Compound; Symmetry; Case; Method; Calculated minimum direct band gap [eV]
monoclinic PbGeBr4; C2/m; at the lattice parameters of PbGeCl4; PBE0@PBE; 3.968
rhombohedral Na2Hf3Cl8; R3m; (11-20) in-plane biaxial strain of +3%; PBEsol; 0.397
cubic trigermanium tetranitride; I-43d; -2.25% biaxial (110) strain at constant perpendicular cell length; HSE06@PBE; 3.466
rhombohedral SnGeSeTe; R3m; uniaxial [0001] strain of +3%, laterally clamped; HSE06@PBE; 0.780